Calculated properties

rev-vdW-DF2 predicts that NbO (R-3m) has a density of states within about 0.2 eV of the Fermi energy of 0.459 states/eV per atom and a mean Fermi speed of 7.320 10⁵ m/s.

HSE06 gives Sc3PdGa5 (P-62m) a density of states within about 0.2 eV of the Fermi energy of 0.198 states/eV per atom.

LDA gives Mg6Ag2Pd (P-3m1) a density of states within about 0.2 eV of the Fermi energy of 0.307 states/eV per atom.

HSE06 predicts that HfNb2MoO6 (R3) (using the HfV2MoO6 cell parameters) (remark: doubtful: the cells may be in different spin or electronic states, so their differences needn't come from the stated change) has a density of states within about 0.2 eV of the Fermi energy of 0.217 states/eV per atom.

HSE06 gives SrZn2GaSi (I4mm) a density of states within about 0.2 eV of the Fermi energy of 0.199 states/eV per atom.

PBEsol predicts that Ta6Ge2P (P-62m) has a density of states within about 0.2 eV of the Fermi energy of 0.833 states/eV per atom, a G_VRH of 89.89 GPa, a polycrystalline Young's modulus (Hill) of 237.5 GPa, a C11 of 325.4 GPa, a C12 of 174.0 GPa and a C13 of 170.2 GPa.

HSE06 predicts that ZrTa2W3 (P2/m) (on the lattice of TiTa2W3) has a density of states within about 0.2 eV of the Fermi energy of 0.776 states/eV per atom.

optB86b-vdW predicts that TiMo3B4 (Pmm2) (on the lattice of TiNb3B4) has a density of states within about 0.2 eV of the Fermi energy of 0.441 states/eV per atom.

AM05 predicts that HfV5 (P-3m1) has a density of states within about 0.2 eV of the Fermi energy of 1.556 states/eV per atom.

LDA gives NaMgAgF6 (P312) (using the NaMgCuF6 cell parameters) (remark: doubtful: a missing or small moment may come from starting with too little spin, or none) a density of states within about 0.2 eV of the Fermi energy of 1.066 states/eV per atom.

r2SCAN predicts that delta-Pd2Al3 has a density of states within about 0.2 eV of the Fermi energy of 0.215 states/eV per atom.

r2SCAN predicts that YTiCu2 (P4/mmm) has a density of states within about 0.2 eV of the Fermi energy of 0.869 states/eV per atom, a mean Fermi speed of 2.988 10⁵ m/s, a spin polarization near the Fermi level of 36.32 %, a largest on-site spin moment of 0.522 Bohr magnetons, a direction-averaged Drude plasma frequency of 4.107 eV and a Drude ħω_p (ab-plane component) of 4.485 eV.